gas-phase dissociative ionization e⁻ + SbH2(vinyl) → SbH2⁺ + C2H3 + 2 e⁻
functional: ωB97M-V//ωB97X-D3(BJ)
remark: not checked against measurements
thermodynamic threshold energy at 0 K: 11.36 eV

gas-phase dissociative electron attachment e⁻ + V(NEtMe)3 → V(NEtMe)2⁻ + NEtMe
functional: r2SCAN-D4//ωB97X-D3(BJ)
remark: not checked against measurements
thermodynamic threshold energy at 0 K: 2.71 eV

gas-phase dissociative electron attachment e⁻ + Rh(EtCp)(cod) → Rh(cod)⁻ + EtCp, cod: 1,5-cyclooctadiene
functional: PBE0-D3(BJ)//ωB97X-D3(BJ)
remark: not checked against measurements; a ground state's spin is unsure
thermodynamic threshold energy at 0 K: 3.89 eV

the gas-phase dissociative ionization e⁻ + NHEt → MeCH=NH⁺ + H + 2 e⁻, parent molecule: ethylaminyl radical
functional: B2GP-PLYP-D3(BJ)//ωB97X-D3(BJ)
remark: not checked against measurements
thermodynamic threshold energy at 0 K: 10.48 eV

gas-phase dissociative electron attachment e⁻ + SnCl(NMe2) → Sn(NMe2) + Cl⁻
functional: CCSD(T)//ωB97X-D3(BJ)
remark: not checked against measurements
thermodynamic threshold energy at 0 K: 0.58 eV

the gas-phase dissociative electron attachment e⁻ + Nb(O)Me2 → NbMe2⁻ + O
functional: r2SCAN-D4//ωB97X-D3(BJ)
remark: not checked against measurements; a ground state's spin is unsure
thermodynamic threshold energy at 0 K: 7.14 eV

gas-phase dissociative electron attachment e⁻ + CoMe(CO)2 → Co(CO)2 + CH3⁻
functional: B2GP-PLYP-D3(BJ)//ωB97X-D3(BJ)
remark: not checked against measurements; the double hybrid and the other functionals disagree; spin-contaminated
thermodynamic threshold energy at 0 K: 0.98 eV

the gas-phase dissociative electron attachment e⁻ + VCl3(OEt) → VCl2(OEt)⁻ + Cl
functional: B2GP-PLYP-D3(BJ)//ωB97X-D3(BJ)
remark: not checked against measurements
thermodynamic threshold energy at 0 K: 1.43 eV